| crystal | space group | system | functional | remark | result |
|---|---|---|---|---|---|
| diamond cubic Si | Fd-3m | Sn(Si)–Cu(i) complex, spin magnetic moments of 0 and 1 μB in charge states +1 and 0, respectively | DD-r2SCAN | such barriers missed their lab check, and real ones can be far lower | Marcus capture barrier (electron capture at charge +1) 0.63 eV |
| monoclinic HfO2 | P21/c | Ba on Hf's site next to interstitial H, net spin 0 μB at charge +1 and 1 μB at charge 0 | HISS | a lower electronic state was found; one charge is never the lowest (negative U); the carrier changes its orbital on the way; such barriers missed their lab check, and real ones can be far lower | Marcus capture barrier (electron capture at charge +1) 0.05 eV |
| β-Ga2O3 | - | Co(Ga) center, 6-fold O-coordinated Ga site, mean distance 2.00 Å, total magnetic moment 0 μB for q = 0 and 1 μB for q = -1, metastable configuration for q = -1 | DFT-r2SCAN | the spin is unsure; a lower electronic state was found; a real capture probably passes through an excited state; the host also self-traps holes; from an extrapolated curve; such barriers missed their lab check, and real ones can be far lower | Marcus capture barrier (hole capture at charge -1) 0.67 eV |
| low quartz (SiO2) | - | C(O)–P(Si) complex, spin magnetic moments of 0 and 1 μB in charge states +3 and +2, respectively | DFT-HSE06 | one charge is never the lowest (negative U); the pair isn't bound at some charges; an unsure charge correction; other motions may carry the capture; one vibration describes it poorly; such barriers missed their lab check, and real ones can be far lower | Marcus capture barrier (electron capture at charge +3) 1.80 eV |
| zinc-blende ZnSe | F-43m | Pb on Zn's site, net spin 0 μB at charge +2 and 1 μB at charge +1 | DFT-r2SCAN | such barriers missed their lab check, and real ones can be far lower | Marcus capture barrier (electron capture at charge +2) 1.93 eV; classical capture barrier from the configuration-coordinate curves (hole capture at charge +1) 0.06 eV; Marcus capture barrier (hole capture at charge +1) 0.06 eV |
| hafnium zirconium oxide HfZrO4 | Pc | Ge(Hf) center, spin magnetic moments of 1 and 0 μB in charge states +1 and 0, respectively | HISS | the carrier changes its orbital on the way; the host also self-traps holes; such barriers missed their lab check, and real ones can be far lower | Marcus capture barrier (hole capture at charge 0) 0.02 eV |
| zinc-blende SiGe | F-43m | P on Si's site next to a vacancy of Si, an ordered alloy, net spin 1 μB at charge 0 and 2 μB at charge -1 | DD-r2SCAN | the spin is unsure; the same atoms are lower as another defect; other motions may carry the capture; such barriers missed their lab check, and real ones can be far lower | Marcus capture barrier (electron capture at charge 0) 0.54 eV |
| rutile TiO2 | P42/mnm | Re(Ti) center, N↑ − N↓ equivalent to 2 μB at q = +1 and 3 μB at q = 0, higher-lying local minimum at q = +1 | DD-r2SCAN | the carrier changes its orbital on the way; depends on the cell's size; such barriers missed their lab check, and real ones can be far lower | Marcus capture barrier (electron capture at charge +1) 0.04 eV |
| C | Fd-3m | Ir(C) center, spin magnetic moments of 1 and 0 μB in charge states 0 and -1, respectively | DFT-HSE06 | such barriers missed their lab check, and real ones can be far lower | Marcus capture barrier (electron capture at charge 0) 0.58 eV |